First-principles data

LDA run on AuIn2Pd (P4/mmm, no. 123) (remark: doubtful: it includes the strain energy of another functional's geometry) finished: E_form = -0.29 eV atom⁻¹
GGA-PBEsol run on ordered RhIn0.2Al0.8 (P4/mmm, no. 123), substitutional Zn impurity at the Al site (site 1 of 2), 1/16 substitution finished: substitution energy = 1.08 eV
r2SCAN+D3(BJ)-ATM run on WMo2SnS8 (P-6m2), Se substituting for S (site 1 of 4), 1 in 24 finished: substitution energy = 0.45 eV
HSE run on wurtzite CdSe (P6_3mc, no. 186) finished: calculated largest Eg near the Fermi energy = 1.580 eV, calculated gap between the highest occupied and lowest unoccupied levels = 1.580 eV [experiment: band gap 1.8 eV (295 K)]
GGA-PBEsol run on GaIr3Y2 (P6_3/mmc, no. 194) finished: bulk elastic modulus = 180 GPa
r²SCAN run on AgInLaSr(110) surface (F-43m, no. 216), 5.5 Å thick film finished: WF = 2.92 eV
HSE run on Ge4LaRh2Y (C2/m, no. 12), neutral interstitial Ge, 32-atom supercell, referenced to the pure elements (remark: doubtful: it includes the strain energy of another functional's geometry) finished: defect formation energy = 0.72 eV
GGA-PBEsol run on Al5Ti(010) surface (C2/m, no. 12), 8.5 Å thick film finished: surface energy γ = 1.00 J/m²
HSE run on Ti2GeO6 (P42/mnm), (001) surface, 8.8 Å film finished: ionization potential (IP) = 7.47 eV
HSEsol run on Ca2Cu3O5 (Cmmm), Ag substituting for Ca, 1 in 8 finished: average DOS within approximately ±0.4 eV of the Fermi level = 0.205 states/eV per atom
MACE-MPA-0 (machine-learned potential) run on Si4CSn3 (Cm) finished: E_form = 0.25 eV atom⁻¹
SOGGA run on As3Cd4Na(11-20) surface (R-3m, no. 166), 8.9 Å thick film (remark: doubtful: it includes the strain energy of another functional's geometry) finished: surface energy γ = 0.51 J/m²
GGA-PBEsol run on LiAlP2S6, Se substituting for P in a sheet, 1 in 8 finished: total spin moment ms of the cell = 1 μ_B, maximum site-projected spin moment = 0.254 μ_B
LDA run on Nb2Pd9Pt (P4/mmm, no. 123), neutral vacant Pd site (site 3 of 4), 24 atoms per supercell finished: average DOS within approximately ±0.4 eV of the Fermi level = 0.560 states/eV per atom
HSE run on Ga8P7As (Fmm2), In substituting for Ga (site 4 of 4), 1 in 24 finished: substitution energy = 0.49 eV
optB88-vdW run on TiNb4 (C2/m), (100) surface, 6.7 Å film finished: WF = 3.98 eV
r²SCAN run on As4In7P3 (R3m, no. 160), neutral vacant P site (site 1 of 3), 42-atom supercell, referenced to the pure elements (remark: doubtful) finished: defect formation energy = 2.76 eV
r²SCAN run on GaRh3 (Pm-3m, no. 221) finished: average DOS within approximately ±0.2 eV of the Fermi level = 1.033 states/eV per atom, ⟨vF⟩ = 3.132 10⁵ m/s
r2SCAN+SOC run on Y3PbC (Pm-3m), Ge substituting for Pb, 1 in 8 finished: average DOS within approximately ±0.4 eV of the Fermi level = 0.419 states/eV per atom
LDA run on Cs3BAs2 (C2/c), (110) surface, 6.7 Å film finished: calculated bandgap energy = 0.76 eV [experiment: bulk Cs3BAs2 (monoclinic): band gap 1.8 eV (single crystal)]
GGA-PBEsol run on Pt2RhZn4 (I4/mmm, no. 139) finished: E_form = -0.43 eV atom⁻¹
HSE run on CoHf6Pd2(010) surface (Amm2, no. 38), 20.6 Å thick film (remark: doubtful: it includes the strain energy of another functional's geometry) finished: surface energy γ = 1.52 J/m²
r2SCAN+rVV10 run on CoIr3Mn4Rh4Si4 (P-43m, no. 215) finished: calculated bandgap energy = 0.00 eV
r²SCAN run on Ni2PtRu3(100) surface (Pmma, no. 51), 7.4 Å thick film finished: WF = 5.10 eV
LDA run on 1T-PtS2 (P-3m1), Fe substituting for Pt, 1 in 9 (remark: doubtful: the moment doesn't fit the electron count, so bands are partly filled on this k-mesh) finished: total spin moment ms of the cell = 1.475 μ_B, maximum site-projected spin moment = 1.177 μ_B
GGA-PBEsol run on Au4Cu5Ni(110) surface (P4/mmm, no. 123), 4.1 Å thick film finished: surface energy γ = 1.56 J/m²
r²SCAN run on fluorite CaF2 finished: strong optical absorption onset E_onset at 10 μm⁻¹ = 9.045 eV, optical reflectivity at a wavelength of 589 nm = 3.720 %, refractive index at 589 nm = 1.478, extinction coefficient κ (λ = 589 nm) = 0.000, refractive index at 193 nm = 1.584, extinction coefficient κ (λ = 193 nm) = 0.000 [experiment: refractive index 1.434 (fluorite, visible light)]
WC run on SnGe2Se2Te (P3m1) (remark: doubtful: it includes the strain energy of another functional's geometry) finished: E_form = -0.23 eV atom⁻¹
MS-PBEl run on Ni5SnAs2 (Immm) (remark: doubtful: it includes the strain energy of another functional's geometry) finished: E_form = -0.27 eV atom⁻¹
HSE run on AgBaSe3Y(110) surface (Cmcm, no. 63), 12.1 Å thick film finished: conduction band minimum below the vacuum level = 2.82 eV
rVV10 run on HfSe4Te (P2/m, no. 10), two-dimensional crystal, 1 layer thick finished: E_form = -0.50 eV atom⁻¹
r²SCAN run on HfN5Ti3V (Cm, no. 8), neutral vacant Ti site (site 3 of 3), 30 atoms per supercell finished: spin polarisation in the vicinity of the Fermi level = 4.44 %, maximum site-projected spin moment = 1.497 μ_B